DFT results

Formula & Symmetry & Case & Method & Surface energy [J/m²] \\
\hline
elpasolite Rb$_2$NaCrF$_6$ & - & (110) slab & r2SCAN+U & 0.54 \\
hafnium(IV) nitride & P2/c & (121) slab & DFT-r2SCAN & 1.35 \\
RuIr$_2$Zn$_9$ & P6$_3$/mmc & (0001) slab & DFT-r2SCAN & 1.10 \\
Rh2MnSi & Fm-3m & (110) surface & DFT-r2SCAN & 1.70 \\